PBEsol run on monoclinic Cd2SnSe3S (Cm) finished: bulk modulus = 26 GPa
PBEsol run on Al3As2Sb (P3m1) finished: bulk modulus = 64 GPa
PBEsol run on tetragonal CrCo5 (P4/mmm) finished: bulk modulus = 227 GPa
MACE-MPA-0+D3(BJ) (machine-learned potential) run on monoclinic ScSb3Se4Te2 (Cm) finished: bulk modulus = 25 GPa